Simulation summary

PtRu (P4/mmm, no. 123); PBEsol; density of states within about 0.4 eV of the Fermi level 1.311 states/eV per atom; Drude plasma energy (mean over directions) 8.871 eV; Drude plasma energy (in the basal plane) 8.627 eV; Drude plasma energy (along c) 9.338 eV; resistivity times mean free path, ρλ (mean over directions) 3.765 10⁻¹⁶ Ω m²; resistivity times mean free path, ρλ (in the basal plane) 3.966 10⁻¹⁶ Ω m²
B<sub>2</sub>NP (R3m, no. 160), (11-20) surface, thickness t = 8.7 Å; HSE06@PBE; ionization energy 5.22 eV
ordered Sn<sub>0.25</sub>Si<sub>0.25</sub>Ge<sub>0.5</sub> (I-42d, no. 122); HSE06@PBE; calculated smallest direct gap 0.683 eV
MgO, (001) film, about 8 Å thick, with Cd for the outermost Mg; HSE06@PBE; calculated band gap 1.53 eV